Computed values

| crystal | space group | functional | refractive index at long wavelengths | electronic permittivity | refractive index at 589 nm | onset of direct absorption at 1 per μm [eV] | computed onset above band gap [eV] | onset of direct absorption at 10 per μm [eV] |
|---|---|---|---|---|---|---|---|---|
| cubic K$_2$CsAs | #225 | r²SCAN+rVV10 shifted to the HSE06 gap | 2.53 | 6.42 | 3.24 | 1.77 | 0.03 | 2.08 |